Task: estimate the r²SCAN molecular dynamics result for one impact of a neutral 25 eV Ne atom on Si(100)-(2×1):Cl with one Cl per dimer Si atom (perpendicular incidence, path 1.91 Å from one Si lying 1.2 Å below the top and 0.14 Å from a second Si lying 2.5 Å below the top, slab temperature 0 K, depths referenced to the highest host atom, positive downward) (remark: one trajectory, not a mean).
Answer: slab kinetic energy at 351.2 fs 4.93 eV and slab kinetic energy at 393.2 fs 3.89 eV